Calculated properties

We ran mBEEF on Hf2Mn3Ga (R-3m) (-0.5% biaxial strain in the (0001) plane) and found that its mean atomic volume is 14 Å3/atom.
When PdNiSn4 (P4/mmm) (at 6 GPa) is calculated with hybrid DFT (HSE06), the computed bandgap energy is 0.0 eV.
We ran DFT-PBEsol on Ga₇P₃Bi₂Sb₂ (R3m, no. 160) and found that its isotropic shear modulus μ (Hill approximation) is 27.92 GPa, its Young's modulus (Voigt–Reuss–Hill average) is 71.93 GPa, its elastic constant C11 is 95.48 GPa, its elastic constant C12 is 41.41 GPa, its elastic constant C13 is 31.49 GPa and its elastic constant C33 is 110.2 GPa.
We ran MACE-MPA-0+D3(BJ) (machine-learned potential) on SbTaO₄ (Pnc2, no. 30) and found that its E_form is -2.4 eV atom⁻¹.
We ran DFT (r2SCAN) on SrSnS2 (Cm) and found that its average electron effective mass is 0.19 m₀.
When Cd₃HgMg₂S₃Te₃ (P31m, no. 157) is calculated with r²SCANh, the mean atomic volume is 29 Å3/atom.
When PtCaGe (Imm2, no. 44) is calculated with optPBE-vdW, the computed bandgap energy is 0.0 eV.
When hexagonal GaN (+1% biaxial strain parallel to (112̄0)) is calculated with DFT (r2SCAN), the cell parameter a is 3.202 Å, the c-axis lattice parameter is 5.235 Å, the D_calc is 6.029 g/cm³, the mean NN distance is 1.951 Å, the shortest Ga nearest-neighbour distance is 1.951 Å and the longest center-to-vertex distance in the Ga coordination polyhedron is 1.967 Å. In experiments on unstrained GaN (P63mc), a = 3.189, c = 5.186 Å (300 K) and the density is 6.095 g/cm³.
When Cu₂Rh₄Zr₅Hf (I4mm, no. 107) is calculated with OFR2, the computed bandgap energy is 0.0 eV.
When Zr3S2Se4 (P3m1) (on the lattice of Ti3S2Se4) is calculated with rVV10, the softest optical mode frequency at q = 0 (negative if unstable) is 32.95 cm-1.
When InGa5AlAs7 (R3m) is calculated with r²SCAN+SOC, the mean atomic volume is 24 Å3/atom.
We ran SevenNet-0 (machine-learned potential) on Cd₆Te₅Se (P31m, no. 157) and found that its mean atomic volume is 35 Å3/atom.